First-principles data

| compound | space group | system | functional | remark | density of states within about 0.4 eV of the Fermi level [states/eV per atom] |
|---|---|---|---|---|---|
| BaPd2BiAs | P4mm | - | rVV10 | - | 0.600 |
| Cr3Si-type Nb3Pt | - | Ta incorporated on the Nb sublattice (TaNb), 1 of 24 replaced | DFT-PBEsol | doubtful | 1.033 |
| anti-CdI2-type Ti2O | P-3m1 | - | DFT-PBE | - | 0.430 |
| rock-salt YSb | Fm-3m | Sr substituting for Y, 1 in 16 | rSCAN | - | 0.137 |
| W | - | - | DFT-r2SCAN | - | 0.419 |
| TiN (titanium nitride) | - | Mo incorporated on the Ti sublattice (MoTi), 1 of 16 replaced | optB88-vdW | - | 0.435 |
| S4Se4Sn3Ti | #12 | - | DFT-PBEsol | doubtful: the average over energy may be far from the value at the Fermi level itself, and can even change the other way | 0.311 |
| Mo3Sb7 | Im-3m | Cd substituting for Sb (7-fold site), 7.14% Cd | DFT-PBE | doubtful: the average over energy may be far from the value at the Fermi level itself, and can even change the other way | 0.648 |
| TaAsBr | - | Ge substituting for As in a sheet, 14.3% Ge | DFT-PBE | - | 0.527 |
| fluorite-type CoSi2 | Fm-3m | neutral Co interstitial, 24-atom cell | DFT (LDA) | - | 0.348 |
| intermetallic Li2ScAg2 | #12 | neutral Li antisite on the Ag site (LiAg), supercell of 30 atoms | DFT-PBE | - | 0.471 |
| WAs2 (tungsten arsenide) | #12 | - | DFT-r2SCAN | - | 0.392 |